Q: What does HSE06@PBE give for a 2D sheet of BiLiCl$_4$ (+0.75% in-plane biaxial strain)?
A: The calculated bandgap is 3.8 eV.

Q: What does PBE+U give for BaFeBO4 (space group Cccm)?
A: The enthalpy of formation is -2.7 eV/atom.

Task: estimate the AM05 result for CrHfN$_2$ (space group #164).
Answer: magnetization M 0.6 Bohr magnetons per atom

Q: What does r2SCAN give for a 2D sheet of BiScSb$_2$Te$_6$ (+1.5% in-plane biaxial strain) (remark: doubtful)?
A: The ionization energy is 5.0 eV.

Task: estimate the r2SCAN+rVV10 result for lithium gallate (space group #99).
Answer: calculated bandgap 0.5 eV
As measured, LiGaO2 (orthorhombic, Pna21) has a band gap of 5.6 eV.

Q: What does PET-OMat-S (machine-learned potential) give for Ni$_2$PtCoCu$_4$ (space group #99)?
A: The lowest zone-centre optic mode frequency (negative when imaginary) is 83.57 cm-1.

Q: What does PBE give for MgPb$_3$Se$_4$ (space group #166)?
A: The Debye temperature (elastic) is 206.4 K.

Task: estimate the SCAN result for Ni2Cu3 (space group C2/m) (+2% biaxial strain in the (001) plane) (remark: doubtful).
Answer: density of states within about 0.2 eV of the Fermi energy 0.743 states/eV per atom